First-principles data

| crystal | symmetry | system | theory | remark | result | expt. |
|---|---|---|---|---|---|---|
| CrF2 | #60 | - | r²SCAN+U | - | shear modulus 20 GPa; Young's modulus 54 GPa | - |
| HfAs2S2 | #166 | temperature: 300 | HSE06+D3 | without scattering by electrons | BTE-calculated κ_latt in the direction of easiest heat flow at 300 K (DFT-HSE06) 26.63 W/m-K; isotopically pure mean κ_L at 300 K (HSE06, BTE) 18.24 W/m-K; phonon thermal conductivity along a at 300 K from the BTE with HSE06 force constants 26.63 W/m-K; κ_ph,b (300 K, HSE06 BTE) 26.63 W/m-K; lattice thermal conductivity along the c axis at 300 K (BTE, HSE06) 1.27 W/m-K | - |
| Ti3CrO3N3 | #146 | - | r²SCAN | - | maximum local moment m_max 2.34 Bohr magnetons; saturation magnetization 0.00 T; energetic preference for ferromagnetism over the lowest-lying alternative ordering -6.1 meV per magnetic atom | - |
| Cr4Ti5GeO18 | P1 | - | HSE06, on the structure from r²SCAN, of the electrons alone, at long wavelengths | - | optical index n 2.293; optical anisotropy Δn 0.154 | - |
| CdI2-type GeS2 | - | - | HSE06+D3 | - | theoretical E_g 1.47 eV | GeS2 (phase not stated): band gap = 3.4 eV |
| FeDyB4 | #10 | - | r²SCAN | 4f moments left out; the magnetic order is undecided | maximum local moment m_max 1.62 Bohr magnetons; saturation magnetization 0.10 T; absolute DOS spin polarization at E_F 1 %; energetic preference for ferromagnetism over the lowest-lying alternative ordering 0.0 meV per magnetic atom | - |
| Al4ZnNi | #124 | - | r²SCAN | - | magnetization M 0.00 μB per atom | - |
| CsPbP | P63mc | - | r²SCAN+rVV10 | - | magnetization M 0.00 μB per atom | - |
| (110)-oriented AlBS3 surface | #9 | - | r²SCAN+rVV10 | may be polar | γ_surf 0.50 J/m2 | - |
| Se8S | C2 | - | r²SCAN+rVV10 | - | atomic volume 26.6 Å^3/atom | - |
| Zn2MgAs2 | #164 | temperature: 300 | r²SCAN | - | phonon thermal conductivity κ_ph in the direction where it is highest, from the Boltzmann equation with r2SCAN at 300 K 2.74 W/m-K; lattice contribution to the thermal conductivity at 300 K (directional average, single isotope per element, r2SCAN + BTE) 2.44 W/m-K; r2SCAN BTE 4ph share of heat-carrying phonon scattering at T = 300 K 11.1 %; r2SCAN BTE mean free path Λ_50 at 50% thermal conductivity accumulation at 300 K 12.0 nm; lattice contribution to the thermal conductivity along a at 300 K (Boltzmann transport, r2SCAN functional) 2.74 W/m-K; lattice thermal cond. κ_latt ∥ b (T = 300 K, r2SCAN, Boltzmann eq.) 2.74 W/m-K | - |
| CaSi(BO3)2 | R-3 | - | HSE06 | - | theoretical E_g 7.86 eV | - |
| RuLa2CN2 | #71 | - | r²SCAN+rVV10 | - | atomic volume 15.6 Å^3/atom | - |
| Pd2NiO3 | #66 | - | r²SCAN+U | - | bulk elastic modulus 171 GPa | - |
| anti-ThCr2Si2-type BiLa2O2 | - | - | r²SCAN | - | width of the transparency window above the lowest plasmon 0.62 eV; width of the hyperbolic energy window 1.65 eV; chroma √(a*² + b*²) 28; CIELAB lightness 45; colour coordinate a* 25; b* -12 | - |
| (110)-oriented AlRe3Mo10 surface | #123 | - | r²SCAN | - | work function 4.64 eV | - |